First-principles data

HgZn3STe3 (space group R3m) was studied in MS-B86bl (remark: doubtful: the cell isn't fully relaxed), where its energy of formation equals -0.37 eV/atom.